Simulation summary

## amorphous SiO₂ bearing 4.1 OH groups per square nanometer, C atom (in C3H7ClSi; bonded to 3 H and C) of the adsorbed product of the step O-H* + O-Si(nPr)Cl2* → (O)2Si(nPr)Cl* + HCl (earlier: Si(nPr)Cl3 binds at O-H and loses Cl as HCl), adsorbed at a surface density of 0.69 × 10¹⁴ per cm²
HSE06 ΔSCF on r2SCAN+rVV10 geometries results
remark: not checked against measurements; one small patch, and a learned potential made the glass; the surface is metastable, as it has a lower form; the product may have lower forms
core-level C 1s binding-energy shift (relative to C bonded to 3 H and C in gaseous Si(nPr)Cl3): -0.42 eV

## SiO2 on the polar faces of 4H-SiC (model 4), C atom (bonded to 4 Si at 1.85 to 1.90 Å; 2.6 Å from the defect's centre; 1.4 Å into the 4H-SiC from the interface at the Si face (0001) of 4H-SiC) at a C dangling bond (backed by three Si, a C adatom on the hollow site) (charge 0; spin moment 1 μB; 0.4 Å into the amorphous SiO2 from the interface at the Si face (0001) of 4H-SiC) in a stack
HSE06 ΔSCF results
remark: atoms' shifts narrowly missed their lab check; one small model of the interface; the mean of any spin-split line
C 1s CLS vs. the same atom with the defect absent: 0.07 eV

## bare Ir(111), C atom (bonded to 3 H and Al) of intact adsorbed AlMe2(OiPr), coverage 0.98 per nm²
r2SCAN ΔSCF on r2SCAN+rVV10 geometries results
remark: not checked against measurements; partly dissociated, with a bond stretched by over 18%
shift in carbon 1s binding energy from that of C bonded to 3 H and Al in vapor-phase dimethylaluminum isopropoxide (DMAI), once the pre-adsorption surface work function is added: -0.99 eV
initial-state part of the C 1s shift (relative to C bonded to 3 H and Al in gaseous AlMe2(OiPr), after adding the adsorbate-free surface's work function): 0.92 eV
final-state (screening) part of the C 1s shift (relative to C bonded to 3 H and Al in gaseous AlMe2(OiPr), after adding the adsorbate-free surface's work function): -1.91 eV

## clean (110) surface of molybdenum, C atom (bonded to O and 2 C, and to Mo of the surface) of intact adsorbed acetone, adsorbed at a surface density of 0.89 × 10¹⁴ per cm²
RPBE ΔSCF on r2SCAN+rVV10 geometries results
remark: not checked against measurements
core-level C 1s binding-energy shift (relative to C bonded to O and 2 C in gaseous acetone, after adding the adsorbate-free surface's work function): -3.93 eV

## Si-terminated bare CoSi₂(111) surface (outermost trilayer Si-Co-Si), C atom (bonded to 3 H and C; one of 2 alike) of intact adsorbed acetone, adsorbed at a surface density of 0.91 × 10¹⁴ per cm²
PBEsol ΔSCF on r2SCAN+rVV10 geometries results
remark: not checked against measurements; a bond of the surface opens
core-level C 1s binding-energy shift (relative to C bonded to 3 H and C in gaseous acetone, after adding the adsorbate-free surface's work function): -1.73 eV

## amorphous HfO₂ bearing 6.7 OH groups per square nanometer, C atom (bonded to 2 O and C, and to O of the surface) of intact adsorbed CF3COOH, adsorbed at a surface density of 0.84 × 10¹⁴ per cm²
HSE06 ΔSCF on r2SCAN+rVV10 geometries results
remark: not checked against measurements; one small patch, and a learned potential made the glass; at best metastable, as a reacted form is lower; a bond of the surface opens
BE(C 1s) − BE(C 1s, C bonded to 2 O and C in CF₃COOH gas): -2.39 eV

## clean (0001) surface of ruthenium, C atom (in C2H4; bonded to 2 H and C, and to 2 Ru of the surface; one of 2 alike) of the adsorbed product of the step Et* → CH2=CH2* + H* (earlier: Et is adsorbed alone), adsorbed at a surface density of 0.99 × 10¹⁴ per cm²
RPBE ΔSCF on r2SCAN+rVV10 geometries results
remark: not checked against measurements; the product may have lower forms
work-function-corrected C 1s BE shift (adsorbate-free surface Φ added) relative to C bonded to 3 H and C in gas-phase C₂H₆: -1.50 eV

## Si (elemental silicon), pair made of Sn on a lattice site and C on a lattice site, charge 0, atom: C with 3 Si at 1.98 Å and 1 Sn at 2.28 Å, part of the defect
r2SCAN ΔSCF results
remark: such values missed their lab check; one k-point can split like atoms by about 0.3 eV
C 1s core-level shift with respect to C_Si in the 0 charge state: -0.29 eV
C 1s initial-state CLS vs. C_Si (q = 0): -0.21 eV
final-state screening term in ΔE_B(C 1s) relative to C_Si(q = 0): -0.08 eV

## β-Si3N4(0001) with 6.0 F and 6.0 NH per nm², C atom (in C4H10AlO; bonded to 3 H and C; one of 2 alike) of reacted AlMe2(OiPr) (split into C4H10AlFO (with F from the slab, on F) and CH3 (on Si)), adsorbed at a surface density of 0.67 × 10¹⁴ per cm²
PBEsol ΔSCF on r2SCAN+rVV10 geometries results
remark: not checked against measurements; other products may be lower
C 1s binding energy shift relative to C bonded to 3 H and C in gas-phase AlMe2(OiPr): -0.86 eV

## pristine anatase TiO₂(101), C atom (in C5HF6O2; bonded to 3 F and C; one of 2 alike) of reacted hexafluoroacetylacetone (enol) (split into C5HF6O2 (on Ti) and H (on O)), adsorbed at a surface density of 0.86 × 10¹⁴ per cm²
PBEsol ΔSCF on r2SCAN+rVV10 geometries results
remark: not checked against measurements; other products may be lower
C 1s binding energy shift relative to gas-phase Hhfac (C bonded to 3 F and C, at 1.32, 1.34, 1.35 and 1.54 Å from its heavy neighbors): -1.15 eV

## amorphous Al₂O₃ bearing 7.2 OH groups per square nanometer, C atom (in CH2O; bonded to 2 H and O, and to O of the surface) of reacted HCHO (turned into CH3O2 (with OH from the slab, on Al)), adsorbed at a surface density of 0.90 × 10¹⁴ per cm²
HSE06 ΔSCF on r2SCAN+rVV10 geometries results
remark: not checked against measurements; one small patch, and a learned potential made the glass; the surface is metastable, as it has a lower form; other products may be lower
C 1s binding energy shift relative to C bonded to 2 H and O in gas-phase HCHO: -1.92 eV

## amorphous InGaZnO₄ bearing 6.9 OH groups per square nanometer, C atom (bonded to 3 H and C; one of 3 alike) of intact adsorbed InEt3, adsorbed at a surface density of 0.86 × 10¹⁴ per cm²
HSE06 ΔSCF on r2SCAN+rVV10 geometries results
remark: not checked against measurements; one small patch, and a learned potential made the glass; the surface is metastable, as it has a lower form
core-level C 1s binding-energy shift (relative to C bonded to 3 H and C in gaseous InEt3): -1.00 eV